- monoclinic OsRh6Ir4 [C2/m], (112) face: PET-MAD, on a structure that it relaxed and DFT didn't ΔE_ads of N* (MLFF energy, MLFF-optimised geometry) -0.85 eV, ΔE_ads of O* (MLFF energy, MLFF-optimised geometry) 0.00 eV, ΔE_ads(N*) − ΔE_ads(O*) (MLFF energies, MLFF-optimised structures) -0.85 eV
- orthorhombic HoPt [Pnma], (101) face: learned potential, on a structure that it relaxed and DFT didn't ΔE_ads of N* (MLFF energy, MLFF-optimised geometry) -1.10 eV
- tetragonal LaCo2GeSi [I4mm], (001) face: learned potential, on a structure that it relaxed and DFT didn't ΔE_ads of N* (MLFF energy, MLFF-optimised geometry) -1.36 eV
- rhombohedral RuOsIr2 [R3m], (0001) face: learned potential, on a structure that it relaxed and DFT didn't ΔE_ads of N* (MLFF energy, MLFF-optimised geometry) 0.39 eV, ΔE_ads of O* (MLFF energy, MLFF-optimised geometry) 1.15 eV, ΔE_ads(N*) − ΔE_ads(O*) (MLFF energies, MLFF-optimised structures) -0.76 eV
- monoclinic ReRh6Ir4 [C2/m], (51-1) face: PET-MAD, on a structure that it relaxed and DFT didn't ΔE_ads of N* (MLFF energy, MLFF-optimised geometry) -0.97 eV, ΔE_ads of O* (MLFF energy, MLFF-optimised geometry) -0.46 eV, ΔE_ads(N*) − ΔE_ads(O*) (MLFF energies, MLFF-optimised structures) -0.51 eV
- hexagonal Rh6PbGe4 [P-6m2], (20-21) face: learned potential, on a structure that it relaxed and DFT didn't ΔE_ads of N* (MLFF energy, MLFF-optimised geometry) -0.22 eV, ΔE_ads of O* (MLFF energy, MLFF-optimised geometry) 0.50 eV, ΔE_ads(N*) − ΔE_ads(O*) (MLFF energies, MLFF-optimised structures) -0.72 eV